Q: What does r2SCAN on r2SCAN+rVV10 geometries give for the reaction Si-O + H2O → Si-OH + H-O of one molecule with one Si-O bond in methyl-terminated OSG (SiCOH) with Me/Si ≈ 0.67 (Si<sub>27</sub>C<sub>18</sub>O<sub>45</sub>H<sub>54</sub> cell) (attack on Si bonded to 3 O and 1 C, cleaving one typical 1.63 Å bond to O that bridges 2 Si at 145°) (remark: not checked against measurements; the glass is a bond-switching model)?
A: The insertion energy of the intact molecule from the gas phase to a site beside the bond in the empty glass is -0.31 eV.

Q: What does r2SCAN+rVV10 give for an O vacancy near the interface of amorphous HfO2 on amorphous InGaZn4O7 (0.6 Å into the amorphous InGaZn4O7 from interface 1, total charge 0, reaction: the O vacancy + H2 → 2 H on its cations) (remark: one path at one site in one model; the H2 is bound to the site; not checked against measurements)?
A: The saddle-point energy relative to the neutral site and H<sub>2</sub> at infinite separation is 1.08 eV.

Q: What does RPBE on rescaled r2SCAN geometries give for an isolated [100] nanowire with a diameter of 0.76 nm, made of titanium silicide TiSi (space group Pnma) (20 atoms/cell, cell formula Ti<sub>10</sub>Si<sub>10</sub>) (remark: this method missed its lab check on elements' work functions)?
A: The electron work function is 3.83 eV.

Task: estimate the DFT-r2SCAN result for S at a Ru site of the [1-10] Σ9 (221) symmetric tilt grain boundary in RuAl with the CsCl structure (substitutional at the most compressed Ru site, one solute per 0.80 nm²) (remark: not checked against measurements; the solute relaxes over 1 Å off that site).
Answer: solute binding energy relative to a substitutional site in bulk RuAl, negative if bound -1.41 eV